AlGaTaZn (#47); r²SCAN; bulk modulus: 141 GPa
SiTaTe (#129); r²SCAN+rVV10; bulk modulus: 60 GPa
In4Se5S (I-4m2); r²SCAN; bulk modulus: 48 GPa
BaNb2O4 (#35); r²SCAN; bulk modulus: 154 GPa